r2SCAN predicts that substitutional V on the Mo site in amorphous MoN (mean of the per-site values) (remark: not checked against measurements; a learned potential made the glass; only 2 sites gave a value; sites were chosen for an easy hop of the host's atom) has a binding energy to a neighbouring Mo vacancy (positive if they attract) of -0.05 eV and an activation energy of the vacancy hop relative to Mo's own (barrier difference less binding) of -0.28 eV.